Simulation summary

crystal & symmetry & system & theory & remark & result \\
\hline
CoSi$_{2}$ & No. 225 & fluorite structure, equibiaxial tensile strain in the (100) plane, relaxed along the plane normal & r²SCAN & past the first instability in r2SCAN & length of the most stretched Si–Si bond at 26% biaxial strain 3.347 Å; length of the most stretched Si–Si bond at 28% biaxial strain 3.400 Å; length of the most stretched Si–Si bond at 30% biaxial strain 3.453 Å \\
amorphous Ga-Zn mixed oxide with a molar Ga-to-Zn ratio of 1:5 & - & O atom (bonded to 4 Zn; 3.94 Å from the defect) at interstitial H (charge -1; as H on metal; nearest metals Zn at 1.7 Å, Zn at 1.8 Å, Zn at 2.6 Å, Zn at 3.3 Å and Zn at 3.3 Å) & LAK on r²SCAN geometries & such values missed their lab check; a learned potential made the glass; usually not the lowest form at this charge & electric quadrupole coupling constant C_Q of the O-17 nucleus 2.39 MHz \\
a-Al$_{2}$SiO$_{5}$ & - & one Ar atom, guest in the most stable position of one cell, its centre 2.46 Å from the nearest atom of the empty glass, nearest guest–host pair Ar–O at 2.73 Å & r²SCAN+rVV10 & not checked against measurements; a learned potential made the glass & solution energy E$_{sol}$ (gas-phase reference, negative = bound) 0.27 eV; ZPE correction to E$_{sol}$ 0.03 eV \\
PtSi(110) surface & No. 62 & outer planes as cut: Si/Pt/Pt/Si at depths of 0.0/0.5/0.6/1.1 Å, axes: 5.7 × 3.6 × 6.0 Å & optB88-vdW//rev-vdW-DF2 & not checked against measurements & γ$_{surf}$ 1.47 J m-2 \\
bare (0001) β-Si$_{3}$N$_{4}$ & - & Si atom (in C3H8Si; bonded to 3 C, and to N of the surface) of reacted SiMe3Cl (split into C3H8Si (on N and Si), H (on N) and Cl (on Si)), at a coverage of 0.67/nm² & r²SCAN ΔSCF on r²SCAN+rVV10 geometries & not checked against measurements; the surface is metastable, as it has a lower form; other products may be lower & Si 2p3/2 core-level shift with respect to Si bound to 3 C and Cl in gaseous trimethylchlorosilane -0.79 eV; initial-state part of the Si 2p3/2 shift (relative to Si bonded to 3 C and Cl in gaseous SiMe3Cl) 0.47 eV; final-state (screening) part of the Si 2p3/2 shift (relative to Si bonded to 3 C and Cl in gaseous SiMe3Cl) -1.26 eV \\
MoP & No. 187 & free-standing 1.75 nm thick (0001) film, thickness 11 atomic layers, two P-terminated surfaces, T = 300 K, I ∥ [11$\bar{2}$0] & RPBE on rescaled r²SCAN geometries & not checked against measurements & G$_{ball}$/W (ΔE$_{F}$ = -0.2 eV) 8.85 G₀/nm; G$_{ball}$/W (ΔE$_{F}$ = -0.1 eV) 9.35 G₀/nm; G$_{ball}$/W (ΔE$_{F}$ = +0.1 eV) 14.1 G₀/nm; G$_{ball}$/W (ΔE$_{F}$ = +0.2 eV) 12.7 G₀/nm \\
GaP & F-43m & Ca on Ga's site at the antiphase boundary on (110), after sliding sideways from the ideal structure, charge -1 & r²SCAN (VASP) & not checked against measurements; the reference site may not be converged & segregation energy at the site closest to the fault plane (negative = bound) 0.374 eV; minimum segregation energy among sites near the fault, negative if attractive -0.354 eV \\
the gas-phase dissociative ionization e⁻ + InFBr2 → InBr2 + F⁺ + 2 e⁻ & - & - & B2GP-PLYP-D3(BJ)//ωB97X-D3(BJ) & not checked against measurements & thermochemical onset at 0 K 21.75 eV \\
rearranged form of fluorinated β-Ga2O3(010), with terminal F and bridging F, after replacing 1.5 O per nm² by 2 F each & - & 1.37 nm² supercell & r²SCAN+rVV10 & - & q_F from Bader charge analysis, averaged over added F with 2 Ga in the first coordination shell -0.76 e; average F-Ga distance for added F with 2 bonded Ga neighbors 1.914 Å \\
WSi$_{2}$ & No. 139 & slip by 1/2[1-11] on (110), cut at d = 2.26 Å, in-plane biaxial strain ε$_{∥}$ = +2% (tension positive) & r²SCAN & not checked against measurements & unstable stacking fault energy γ$_{usf}$ with relaxation only normal to the slip plane 2433 mJ/m²; fractional slip displacement at the energy maximum, relaxed only along the plane normal 0.27; maximum restoring stress, relaxation along the plane normal only 29.38 GPa \\
clean (100) surface of TiN & - & surface Ti atom (bonded to 5 N, and to N of the adsorbate; 0.1 Å below the adsorbate-free surface's top heavy atom) beside reacted N2O (split into N2 (on Ti) and O (on Ti)), at a coverage of 0.86/nm² & RPBE ΔSCF on r²SCAN+rVV10 geometries & its lab check passed, but had no case like this; other products may be lower & Ti 2p3/2 BE shift from the substrate signal -0.02 eV \\
bond scission of adsorbed CH$_{3}$C(O)O that gives CH$_{2}$C(O)O* and H* on nickel (111) & - & - & optB88-vdW//rev-vdW-DF2 & not checked against measurements & reaction energy with each species adsorbed separately 0.69 eV \\
subsurface interstitial H under the Al/Rh-terminated RhAl(110) surface & - & 1.3 H atoms/nm², most stable site up to 2.15 Å deep & rev-vdW-DF2 & - & largest shift in a host atom's position 0.26 Å; elastic strain energy stored in the host lattice 0.29 eV \\
hydrolytic cleavage of the silicon–nitrogen bond of the SiCN model compound Si(CH$_{3}$)$_{3}$-NHSiH$_{3}$ facilitated by aqueous H$_{3}$PO$_{4}$ & - & direct reaction in 1 M etchant without forming an adduct, 3 extra explicit solvent waters & r²SCAN-D4/SMD//B3LYP-D4 & this method missed its lab check & ΔG(separated reactants → reactant complex) at 25 °C 10.8 kJ mol⁻¹; ΔG(separated reactants → TS, 25 °C) for concerted Si–O formation, Si–N cleavage and H transfer 48.1 kJ mol⁻¹; relative free energy of the product complex (PC) at 25 °C, with the sum of the isolated reactants set to zero -29.7 kJ mol⁻¹ \\
amorphous indium gallium zinc oxide with an atomic ratio of In:Ga:Zn = 1:3:6 & - & Ga atom (with a share of the trapped electrons; neighbours O at 1.86, 1.91 and 1.95 Å; nearest metal In at 2.60 Å; 2.54 Å from the defect) at an O vacancy holding one H (charge -1; as H on metal; the missing O was bonded to 2 In, 1 Ga and 1 Zn; nearest metals In at 2.0 Å, Zn at 2.0 Å, Ga at 2.5 Å, In at 2.6 Å and Zn at 3.1 Å) & HSE06 ΔSCF on r²SCAN geometries & not checked against measurements; a learned potential made the glass; the structure isn't a minimum in HSE06; metals trap two of the electrons, and in HSE06 such forms are almost never as stable as charge +1; includes a lasting rearrangement of the glass; without the cell's charged background, about 0.2 eV higher per unit of positive charge & Ga 2p BE shift vs. mean Ga BE of the defect-free film -0.56 eV \\
C$_{3}$H$_{2}$O$_{4}$²⁻ coordination to aqueous [Cu(H$_{2}$O)$_{4}$]⁺ forming [Cu(C$_{3}$H$_{2}$O$_{4}$)(H$_{2}$O)$_{2}$]⁻ with loss of 2 H$_{2}$O & - & ligand, in any protonation state: malonate & LC-ωPBE-D3(BJ)/SMD//B3LYP-D4 with no outer waters & the same calculation in ωB97M-V/SMD missed its lab check; the method's mean absolute error on like measurements is 8.8 log units & common logarithm of the equilibrium binding constant at 25 °C 7.8 \\
reaction Mo(PhEt)* + O* → Mo(cyclo[C(CHCH3)CHCHCHCHCH])* + OH* on Mo(321) & - & PhEt: ethylbenzene & harmonic transition-state theory on RPBE//rev-vdW-DF2 & - & log10 k$_{fwd}$ (s⁻¹ per site, unit coverages) at 200 °C -4.6; log10 k$_{fwd}$ (s⁻¹ per site, unit coverages) at 300 °C -1.5; log10 k$_{fwd}$ (s⁻¹ per site, unit coverages) at 400 °C 0.7; log₁₀(k_−1/s⁻¹), reverse step, per site with θ = 1 for each reacting adsorbate, T = 300 °C -3.1 \\
wurtzite AlN & P63mc & Pb on Al's site, charge -1, no free-carrier scattering, 1e20 defects/cm³, averaged over directions & PBEsol (partly with r²SCAN force constants) + T-matrix and Boltzmann transport & the same calculation in r2SCAN missed its lab check on dopants that give free carriers; the defect's scattering is probably a little low & κ$_{L}$ (300 K, boundary MFP 20 nm) 25.9 W/(m·K); κ$_{L}$ (300 K, boundary MFP 100 nm) 49.0 W/(m·K); κ$_{L}$ (300 K, boundary MFP 1000 nm) 67.0 W/(m·K) \\
dissociation step *Zn(C$_{2}$H$_{5}$)$_{2}$Cl → *Zn(C$_{2}$H$_{5}$)Cl + *C$_{2}$H$_{5}$ on the (0001) facet of Ru & - & - & optB88-vdW//rev-vdW-DF2 & the same calculation in rev-vdW-DF2 missed its lab check; a reactant or product has no intact minimum; further bonds break past the saddle & forward barrier E$_{a}$,fwd, referenced to the adsorbed reactant 0.03 eV \\
amorphous Al2O3 with 7.2 OH per nm² & - & reaction C6H6O3P* + H* → C6H6 + HO3P* at a full inhibitor layer of phenylphosphonic acid (bound by PhPO3H2 + OH* → PC6H6O3* + H2O; 3.6 per nm²), 1.11 nm² cell & transition-state theory on r²SCAN+rVV10 & this method missed its lab check on layers' densities and losses; a higher saddle may lie on the way; one patch of a glass that a learned potential made; the slab has a lower form & forward Arrhenius activation energy at 250 °C 2.63 eV; common logarithm of the preexponential factor (in s⁻¹) of the forward rate constant at 250 °C 13.2; log10 k$_{fwd}$ (k$_{fwd}$ in s⁻¹) at 250 °C -12.2; log10 of the reverse rate constant in s⁻¹ at 250 °C -16.8 \\
a-InGaZnO$_{4}$ (cooling rate 3 K/ps) & - & O atom (bonded to 1 In, 2 Ga and 1 Zn; 2.79 Å from the defect) at an O vacancy holding one H (charge +1; as H on metal; the missing O was bonded to 1 In, 1 Ga and 2 Zn; nearest metals Ga at 1.9 Å, Zn at 2.1 Å, Zn at 2.5 Å, In at 2.6 Å and Ga at 3.5 Å) & LAK on r²SCAN geometries & such values missed their lab check; a learned potential made the glass & electric quadrupole coupling constant C_Q of the O-17 nucleus -3.49 MHz \\
SiMe3(NMe2) adsorbed on Si(100)-(2×1), with one F on each dimer atom & - & molecular adsorption, coverage 0.85 nm⁻² & r²SCAN+rVV10 & - & Bader charge on the adsorbate (net, positive for electron loss) 0.13 e; change in vacuum level on adsorption -1.75 eV \\
pseudomorphic Cu on Ni(111) & - & 3 monolayers & r²SCAN+rVV10 & - & work function 5.06 eV; minimum first-layer–substrate Ni distance 2.49 Å; Bader charge per atom in the first layer 0.01 e; unsigned Hirshfeld spin moment per atom in the outermost layer 0.00 μ_B; ε$_{d}$ − E$_{F}$ (top layer) -2.71 eV \\
α-quartz SiO$_{2}$ & - & vacancy-vacancy pair (V$_\text{Si}$–V$_\text{O}$), spin-polarized, total moment 0 μB at charge state +2 and 1 μB at charge state +1, not the lowest-energy structure but a metastable one at charge state +2 & DD-r²SCAN & a lower electronic state was found; it has rearranged away from the named sites; one charge is never the lowest (negative U); an unsure charge correction & (+2/+1) level relative to the valence band maximum 2.76 eV; (+2/+1) level's depth below the conduction band minimum 7.82 eV \\